First-principles data

Formula, Symmetry, Method, Remark, Result
triclinic CaWON2, "P1, triclinic", DFT-r2SCAN, signs depend on the cell's orientation, piezoelectric coefficient d31 2.6 pC/N; piezoelectric coefficient d32 -7.9 pC/N; piezoelectric coefficient d33 -19.9 pC/N; piezoelectric coefficient d34 16.2 pC/N; piezoelectric coefficient d35 -21.0 pC/N; piezoelectric coefficient d36 -10.0 pC/N
chalcopyrite ZnSiSb2, -, r2SCAN+rVV10 and r2SCAN, signs depend on the cell's orientation, piezoelectric coefficient d14 -0.7 pC/N; piezoelectric coefficient d36 -2.5 pC/N
monoclinic Cu2MgSiTeSe3, "Cm, monoclinic", DFT-r2SCAN, signs depend on the cell's orientation, piezoelectric coefficient d31 0.5 pC/N; piezoelectric coefficient d32 -3.0 pC/N; piezoelectric coefficient d33 2.8 pC/N; piezoelectric coefficient d35 -1.4 pC/N
CuCdAlTe3, Cm, r2SCAN+rVV10 and r2SCAN, signs depend on the cell's orientation, piezoelectric coefficient d31 -0.1 pC/N; piezoelectric coefficient d32 0.0 pC/N; piezoelectric coefficient d33 0.5 pC/N; piezoelectric coefficient d35 -0.8 pC/N
Wadsley–Roth Nb12WO33, -, DFT-r2SCAN, signs depend on the cell's orientation, piezoelectric coefficient d34 -0.2 pC/N; piezoelectric coefficient d36 -1.0 pC/N
orthorhombic magnesium telluromolybdate (MgMoTeO6), "P2_12_12, orthorhombic", r2SCAN+rVV10 and r2SCAN, signs depend on the cell's orientation, piezoelectric coefficient d14 1.2 pC/N; piezoelectric coefficient d25 -4.0 pC/N; piezoelectric coefficient d36 -0.7 pC/N
monoclinic Mn2VO3(PO4), "Cm, monoclinic", r2SCAN+U and HSE06, signs depend on the cell's orientation, piezoelectric coefficient d31 -17.6 pC/N; piezoelectric coefficient d32 0.2 pC/N; piezoelectric coefficient d33 9.3 pC/N; piezoelectric coefficient d35 4.7 pC/N
SrGeSe2, Pmc21, r2SCAN+rVV10 and r2SCAN, signs depend on the cell's orientation, piezoelectric coefficient d15 -13.8 pC/N; piezoelectric coefficient d24 -7.5 pC/N; piezoelectric coefficient d31 -1.5 pC/N; piezoelectric coefficient d32 -1.6 pC/N; piezoelectric coefficient d33 -1.6 pC/N
tetragonal Be2TeSe, "P-4m2, tetragonal", DFT-r2SCAN, signs depend on the cell's orientation, piezoelectric coefficient d15 -4.8 pC/N; piezoelectric coefficient d31 -2.3 pC/N
GaAl3N4, Pmn21, DFT-r2SCAN, signs depend on the cell's orientation, piezoelectric coefficient d15 -2.8 pC/N; piezoelectric coefficient d24 -2.8 pC/N; piezoelectric coefficient d31 -1.8 pC/N; piezoelectric coefficient d32 -1.8 pC/N; piezoelectric coefficient d33 4.0 pC/N
monoclinic InAl2P3, "Cc, monoclinic", DFT-r2SCAN, signs depend on the cell's orientation, piezoelectric coefficient d31 -0.1 pC/N; piezoelectric coefficient d32 0.0 pC/N; piezoelectric coefficient d33 0.2 pC/N; piezoelectric coefficient d35 0.0 pC/N
BaMg2Al2N4, Cm, DFT-r2SCAN, signs depend on the cell's orientation, piezoelectric coefficient d31 -0.8 pC/N; piezoelectric coefficient d32 0.0 pC/N; piezoelectric coefficient d33 0.2 pC/N; piezoelectric coefficient d35 -1.6 pC/N
hexagonal neodymium phosphate, -, DFT-r2SCAN, signs depend on the cell's orientation, piezoelectric coefficient d14 -0.7 pC/N
monoclinic Sr3La(CN2)2F5, "Cm, monoclinic", DFT-r2SCAN, signs depend on the cell's orientation, piezoelectric coefficient d31 0.7 pC/N; piezoelectric coefficient d32 -1.7 pC/N; piezoelectric coefficient d33 1.6 pC/N; piezoelectric coefficient d35 -0.9 pC/N
CaZn2Ti2O7, Imm2, DFT-r2SCAN, signs depend on the cell's orientation, piezoelectric coefficient d15 19.0 pC/N; piezoelectric coefficient d24 14.7 pC/N; piezoelectric coefficient d31 -5.6 pC/N; piezoelectric coefficient d32 -2.7 pC/N; piezoelectric coefficient d33 14.6 pC/N
AgCuHgSiS4, I-4, DFT-r2SCAN, signs depend on the cell's orientation, piezoelectric coefficient d14 20.6 pC/N; piezoelectric coefficient d15 -5.5 pC/N; piezoelectric coefficient d31 -1.6 pC/N; piezoelectric coefficient d36 0.9 pC/N
monoclinic AuGeAs, "C2, monoclinic", DFT-r2SCAN, signs depend on the cell's orientation, piezoelectric coefficient d34 0.9 pC/N; piezoelectric coefficient d36 -9.5 pC/N
orthorhombic Ba2MgSb2, "Cmc2_1, orthorhombic", r2SCAN+rVV10 and r2SCAN, signs depend on the cell's orientation, piezoelectric coefficient d15 -1.4 pC/N; piezoelectric coefficient d24 -17.3 pC/N; piezoelectric coefficient d31 -1.8 pC/N; piezoelectric coefficient d32 -14.7 pC/N; piezoelectric coefficient d33 20.1 pC/N
hexagonal Yb4OCl6, "P6_3mc, hexagonal", DFT-r2SCAN, signs depend on the cell's orientation, piezoelectric coefficient d15 2.9 pC/N; piezoelectric coefficient d31 0.9 pC/N; piezoelectric coefficient d33 -2.1 pC/N
Sr2InAlO5, Cmc21, DFT-r2SCAN, signs depend on the cell's orientation, piezoelectric coefficient d15 1.0 pC/N; piezoelectric coefficient d24 5.8 pC/N; piezoelectric coefficient d31 -1.3 pC/N; piezoelectric coefficient d32 -3.1 pC/N; piezoelectric coefficient d33 11.0 pC/N
trigonal SrMnIrO6, "P312, trigonal", r2SCAN+U and HSE06, signs depend on the cell's orientation, piezoelectric coefficient d14 -4.3 pC/N; piezoelectric coefficient d22 0.1 pC/N
monoclinic calcium pyroniobate (Ca2Nb2O7), "P2_1, monoclinic", DFT-r2SCAN, signs depend on the cell's orientation, piezoelectric coefficient d14 -0.8 pC/N; piezoelectric coefficient d16 5.0 pC/N; piezoelectric coefficient d21 -2.8 pC/N; piezoelectric coefficient d22 8.6 pC/N; piezoelectric coefficient d23 -2.2 pC/N; piezoelectric coefficient d25 0.3 pC/N
trigonal MgZnSnF6, "P312, trigonal", DFT-r2SCAN, signs depend on the cell's orientation, piezoelectric coefficient d14 -12.6 pC/N; piezoelectric coefficient d22 -10.0 pC/N
RbGeI3, P212121, r2SCAN+rVV10 and r2SCAN, signs depend on the cell's orientation, piezoelectric coefficient d14 11.7 pC/N; piezoelectric coefficient d25 0.0 pC/N; piezoelectric coefficient d36 -2.7 pC/N